First-principles data

Pd3Pt3In2 in Pmmm | r2SCAN | permittivity at 633 nm (ε1) -8.7 | permittivity at 633 nm (ε2) 28
W2Ir3Ga in P4/mmm | r2SCAN | permittivity at 633 nm (ε1) 7.7 | permittivity at 633 nm (ε2) 30